MoO6RbSe in P312, trigonal (uniaxially strained by +2% along [11-20]) was studied in PBEsol+DMFT, where its largest lasting magnetic moment of any d shell in the paramagnetic regime equals 0.207 μ_B, its maximum instantaneous local moment of a d shell equals 1.583 μ_B and its QP mass enhancement equals 1.225.

MgO3V in Cmcm, orthorhombic (uniaxially strained by -2% along [001]) was studied in PBEsol+DMFT, where its largest lasting magnetic moment of any d shell in the paramagnetic regime equals 1.008 μ_B and its maximum instantaneous local moment of a d shell equals 1.583 μ_B.

C5Si4Ti in I-4, tetragonal was studied in PBEsol+DMFT, where its largest lasting magnetic moment of any d shell in the paramagnetic regime equals 0.024 μ_B and its maximum instantaneous local moment of a d shell equals 1.408 μ_B.

CCo2FeSc in P4/mmm, tetragonal was studied in PBEsol+DMFT, where its largest lasting magnetic moment of any d shell in the paramagnetic regime equals 0.502 μ_B, its maximum instantaneous local moment of a d shell equals 1.761 μ_B and its QP mass enhancement equals 1.802.

Within PBEsol+DMFT, paramontroseite O2V is found to have a largest lasting magnetic moment of any d shell in the paramagnetic regime of 0.713 μ_B, a maximum instantaneous local moment of a d shell of 1.587 μ_B and a QP mass enhancement of 2.127.

Within PBEsol+DMFT, MnNaSb in P4/nmm, tetragonal (uniaxially strained by -0.5% along [100]) is found to have a largest lasting magnetic moment of any d shell in the paramagnetic regime of 4.785 μ_B and a maximum instantaneous local moment of a d shell of 4.808 μ_B.

Within PBEsol+DMFT, P2SiTi in Pm, monoclinic is found to have a largest lasting magnetic moment of any d shell in the paramagnetic regime of 0.000 μ_B and a maximum instantaneous local moment of a d shell of 1.584 μ_B.

Within PBEsol+DMFT, NiP in Cmcm is found to have a largest lasting magnetic moment of any d shell in the paramagnetic regime of 0.021 μ_B, a maximum instantaneous local moment of a d shell of 1.009 μ_B and a QP mass enhancement of 1.143.